Computed values

scalar-relativistic r2SCAN run on pair of neutral Be and Au atoms in vacuum, lowest-energy state found, with respect to the isolated atoms (remark: not checked against measurements) finished: pair interaction energy at an interatomic distance of 1 Å = 40.06 eV, pair interaction energy at an interatomic distance of 1.1 Å = 24.21 eV, pair interaction energy at an interatomic distance of 1.2 Å = 14.28 eV, pair interaction energy at an interatomic distance of 1.3 Å = 7.918 eV, pair interaction energy at an interatomic distance of 1.4 Å = 3.781 eV, pair interaction energy at an interatomic distance of 1.5 Å = 1.085 eV
scalar-relativistic LDA run on pair of neutral Se and Au atoms in vacuum, lowest-energy state found, with respect to the isolated atoms (remark: not checked against measurements) finished: pair interaction energy at an interatomic distance of 0.35 Å = 9181.0 eV, pair interaction energy at an interatomic distance of 0.4 Å = 6317.0 eV, pair interaction energy at an interatomic distance of 0.45 Å = 4456.6 eV, pair interaction energy at an interatomic distance of 0.5 Å = 3174.1 eV, pair interaction energy at an interatomic distance of 0.6 Å = 1670.1 eV, pair interaction energy at an interatomic distance of 0.7 Å = 948.8 eV
scalar-relativistic MP2 run on an isolated pair of neutral Cr and Sr atoms, lowest electronic state found, relative to the separate atoms (remark: not checked against measurements) finished: pair interaction energy at an interatomic distance of 0.8 Å = 309.1 eV, pair interaction energy at an interatomic distance of 0.9 Å = 186.6 eV, pair interaction energy at an interatomic distance of 1 Å = 118.0 eV, pair interaction energy at an interatomic distance of 1.1 Å = 74.73 eV, pair interaction energy at an interatomic distance of 1.2 Å = 47.53 eV, pair interaction energy at an interatomic distance of 1.3 Å = 30.31 eV
scalar-relativistic LDA run on pair of neutral C and Te atoms in vacuum, lowest-energy state found, with respect to the isolated atoms (remark: not checked against measurements) finished: pair interaction energy at an interatomic distance of 0.15 Å = 10218.0 eV, pair interaction energy at an interatomic distance of 0.2 Å = 5953.7 eV, pair interaction energy at an interatomic distance of 0.25 Å = 3702.5 eV, pair interaction energy at an interatomic distance of 0.3 Å = 2432.1 eV, pair interaction energy at an interatomic distance of 0.35 Å = 1684.7 eV, pair interaction energy at an interatomic distance of 0.4 Å = 1218.4 eV
scalar-relativistic CCSD(T) run on an isolated pair of neutral K and As atoms, lowest electronic state found, relative to the separate atoms (remark: not checked against measurements) finished: pair interaction energy at an interatomic distance of 1.5 Å = 15.37 eV, pair interaction energy at an interatomic distance of 1.6 Å = 10.65 eV, pair interaction energy at an interatomic distance of 1.8 Å = 5.312 eV, pair interaction energy at an interatomic distance of 2 Å = 2.728 eV, pair interaction energy at an interatomic distance of 2.2 Å = 1.262 eV, pair interaction energy at an interatomic distance of 2.4 Å = 0.111 eV
scalar-relativistic MP2 run on pair of neutral Ru and I atoms in vacuum, lowest-energy state found, with respect to the isolated atoms (remark: not checked against measurements) finished: pair interaction energy at an interatomic distance of 0.8 Å = 651.5 eV, pair interaction energy at an interatomic distance of 0.9 Å = 411.6 eV, pair interaction energy at an interatomic distance of 1 Å = 266.8 eV, pair interaction energy at an interatomic distance of 1.1 Å = 174.0 eV, pair interaction energy at an interatomic distance of 1.2 Å = 112.7 eV, pair interaction energy at an interatomic distance of 1.3 Å = 72.43 eV
scalar-relativistic Hartree-Fock run on pair of neutral F and Au atoms in vacuum, lowest-energy state found, with respect to the isolated atoms (remark: not checked against measurements) finished: pair interaction energy at an interatomic distance of 1.2 Å = 26.62 eV, pair interaction energy at an interatomic distance of 1.3 Å = 15.02 eV, pair interaction energy at an interatomic distance of 1.4 Å = 7.967 eV, pair interaction energy at an interatomic distance of 1.5 Å = 3.767 eV, pair interaction energy at an interatomic distance of 1.6 Å = 1.320 eV, pair interaction energy at an interatomic distance of 1.8 Å = -0.766 eV
scalar-relativistic PBE0 run on an isolated pair of neutral Mo and Sb atoms, lowest electronic state found, relative to the separate atoms (remark: not checked against measurements) finished: pair interaction energy at an interatomic distance of 0.35 Å = 8399.3 eV, pair interaction energy at an interatomic distance of 0.4 Å = 5762.5 eV, pair interaction energy at an interatomic distance of 0.45 Å = 4132.5 eV, pair interaction energy at an interatomic distance of 0.5 Å = 3069.5 eV, pair interaction energy at an interatomic distance of 0.6 Å = 1766.1 eV, pair interaction energy at an interatomic distance of 0.7 Å = 1024.0 eV
scalar-relativistic LDA run on pair of neutral Rb and Os atoms in vacuum, lowest-energy state found, with respect to the isolated atoms (remark: not checked against measurements; lacks spin-orbit coupling, which matters here) finished: pair interaction energy at an interatomic distance of 1.1 Å = 139.9 eV, pair interaction energy at an interatomic distance of 1.2 Å = 88.16 eV, pair interaction energy at an interatomic distance of 1.3 Å = 55.74 eV, pair interaction energy at an interatomic distance of 1.4 Å = 35.10 eV, pair interaction energy at an interatomic distance of 1.5 Å = 21.77 eV, pair interaction energy at an interatomic distance of 1.6 Å = 12.89 eV
scalar-relativistic PBE0 run on an isolated pair of neutral Cr and Ba atoms, lowest electronic state found, relative to the separate atoms (remark: not checked against measurements) finished: pair interaction energy at an interatomic distance of 0.7 Å = 643.6 eV, pair interaction energy at an interatomic distance of 0.8 Å = 402.8 eV, pair interaction energy at an interatomic distance of 0.9 Å = 254.1 eV, pair interaction energy at an interatomic distance of 1 Å = 159.2 eV, pair interaction energy at an interatomic distance of 1.1 Å = 103.0 eV, pair interaction energy at an interatomic distance of 1.2 Å = 68.07 eV
scalar-relativistic PBE0 run on an isolated pair of neutral Ne and Pd atoms, lowest electronic state found, relative to the separate atoms (remark: not checked against measurements) finished: pair interaction energy at an interatomic distance of 1.1 Å = 45.70 eV, pair interaction energy at an interatomic distance of 1.2 Å = 28.73 eV, pair interaction energy at an interatomic distance of 1.3 Å = 18.01 eV, pair interaction energy at an interatomic distance of 1.4 Å = 11.29 eV, pair interaction energy at an interatomic distance of 1.5 Å = 7.099 eV, pair interaction energy at an interatomic distance of 1.6 Å = 4.485 eV
scalar-relativistic Hartree-Fock run on pair of neutral S and Ir atoms in vacuum, lowest-energy state found, with respect to the isolated atoms (remark: not checked against measurements) finished: pair interaction energy at an interatomic distance of 0.7 Å = 561.0 eV, pair interaction energy at an interatomic distance of 0.8 Å = 342.3 eV, pair interaction energy at an interatomic distance of 0.9 Å = 209.5 eV
scalar-relativistic r2SCAN run on pair of neutral P and Ga atoms in vacuum, lowest-energy state found, with respect to the isolated atoms (remark: not checked against measurements) finished: pair interaction energy at an interatomic distance of 1.8 Å = -0.348 eV, pair interaction energy at an interatomic distance of 2 Å = -1.821 eV
scalar-relativistic Hartree-Fock run on pair of neutral Na and Mn atoms in vacuum, lowest-energy state found, with respect to the isolated atoms (remark: not checked against measurements) finished: pair interaction energy at an interatomic distance of 1.6 Å = 7.507 eV, pair interaction energy at an interatomic distance of 1.8 Å = 4.652 eV, pair interaction energy at an interatomic distance of 2 Å = 2.947 eV, pair interaction energy at an interatomic distance of 2.2 Å = 1.828 eV, pair interaction energy at an interatomic distance of 2.4 Å = 1.081 eV, pair interaction energy at an interatomic distance of 2.6 Å = 0.599 eV
scalar-relativistic LDA run on an isolated pair of neutral Pd and Au atoms, lowest electronic state found, relative to the separate atoms (remark: not checked against measurements) finished: pair interaction energy at an interatomic distance of 0.9 Å = 444.5 eV, pair interaction energy at an interatomic distance of 1 Å = 276.3 eV, pair interaction energy at an interatomic distance of 1.1 Å = 176.0 eV, pair interaction energy at an interatomic distance of 1.2 Å = 112.9 eV, pair interaction energy at an interatomic distance of 1.3 Å = 72.36 eV, pair interaction energy at an interatomic distance of 1.4 Å = 45.50 eV
scalar-relativistic MP2 run on pair of neutral Be and Mn atoms in vacuum, lowest-energy state found, with respect to the isolated atoms (remark: not checked against measurements) finished: pair interaction energy at an interatomic distance of 0.1 Å = 7327.6 eV, pair interaction energy at an interatomic distance of 0.125 Å = 5143.3 eV, pair interaction energy at an interatomic distance of 0.15 Å = 3788.7 eV, pair interaction energy at an interatomic distance of 0.2 Å = 2223.1 eV, pair interaction energy at an interatomic distance of 0.25 Å = 1384.7 eV, pair interaction energy at an interatomic distance of 0.3 Å = 903.8 eV
scalar-relativistic Hartree-Fock run on pair of neutral C and Kr atoms in vacuum, lowest-energy state found, with respect to the isolated atoms (remark: not checked against measurements) finished: pair interaction energy at an interatomic distance of 0.9 Å = 74.60 eV, pair interaction energy at an interatomic distance of 1 Å = 47.15 eV, pair interaction energy at an interatomic distance of 1.1 Å = 29.94 eV, pair interaction energy at an interatomic distance of 1.2 Å = 19.25 eV, pair interaction energy at an interatomic distance of 1.3 Å = 12.62 eV, pair interaction energy at an interatomic distance of 1.4 Å = 8.482 eV
scalar-relativistic MP2 run on pair of neutral Al and Ru atoms in vacuum, lowest-energy state found, with respect to the isolated atoms (remark: not checked against measurements; less sure, as one determinant describes the pair poorly) finished: pair interaction energy at an interatomic distance of 0.7 Å = 376.5 eV
scalar-relativistic ωB97M-V run on pair of neutral Cd and La atoms in vacuum, lowest-energy state found, with respect to the isolated atoms (remark: not checked against measurements) finished: pair interaction energy at an interatomic distance of 1.4 Å = 55.47 eV, pair interaction energy at an interatomic distance of 1.5 Å = 38.64 eV, pair interaction energy at an interatomic distance of 1.6 Å = 27.19 eV, pair interaction energy at an interatomic distance of 1.8 Å = 13.70 eV, pair interaction energy at an interatomic distance of 2 Å = 6.945 eV, pair interaction energy at an interatomic distance of 2.2 Å = 3.382 eV
scalar-relativistic MP2 run on pair of neutral V and Bi atoms in vacuum, lowest-energy state found, with respect to the isolated atoms (remark: not checked against measurements; lacks spin-orbit coupling, which matters here; less sure, as one determinant describes the pair poorly) finished: pair interaction energy at an interatomic distance of 1.4 Å = 38.66 eV, pair interaction energy at an interatomic distance of 2.4 Å = -0.688 eV
scalar-relativistic PBE0 run on pair of neutral Ca and Ru atoms in vacuum, lowest-energy state found, with respect to the isolated atoms (remark: not checked against measurements) finished: pair interaction energy at an interatomic distance of 1.2 Å = 40.41 eV, pair interaction energy at an interatomic distance of 1.3 Å = 24.07 eV, pair interaction energy at an interatomic distance of 1.4 Å = 13.71 eV, pair interaction energy at an interatomic distance of 1.5 Å = 7.311 eV, pair interaction energy at an interatomic distance of 1.6 Å = 3.558 eV, pair interaction energy at an interatomic distance of 1.8 Å = 0.346 eV
scalar-relativistic CCSD(T) run on pair of neutral Y atoms in vacuum, lowest-energy state found, with respect to the isolated atoms (remark: not checked against measurements) finished: pair interaction energy at an interatomic distance of 1 Å = 207.5 eV, pair interaction energy at an interatomic distance of 1.1 Å = 138.5 eV, pair interaction energy at an interatomic distance of 1.2 Å = 92.75 eV, pair interaction energy at an interatomic distance of 1.3 Å = 62.10 eV, pair interaction energy at an interatomic distance of 1.4 Å = 41.86 eV, pair interaction energy at an interatomic distance of 1.5 Å = 28.24 eV
scalar-relativistic LDA run on pair of neutral C and Ga atoms in vacuum, lowest-energy state found, with respect to the isolated atoms (remark: not checked against measurements) finished: pair interaction energy at an interatomic distance of 0.9 Å = 44.21 eV, pair interaction energy at an interatomic distance of 1 Å = 27.03 eV, pair interaction energy at an interatomic distance of 1.1 Å = 15.65 eV, pair interaction energy at an interatomic distance of 1.2 Å = 8.199 eV, pair interaction energy at an interatomic distance of 1.3 Å = 3.400 eV, pair interaction energy at an interatomic distance of 1.4 Å = 0.404 eV
scalar-relativistic MP2 run on pair of neutral Cu and Nb atoms in vacuum, lowest-energy state found, with respect to the isolated atoms (remark: not checked against measurements) finished: pair interaction energy at an interatomic distance of 2 Å = -0.399 eV, pair interaction energy at an interatomic distance of 2.2 Å = -1.305 eV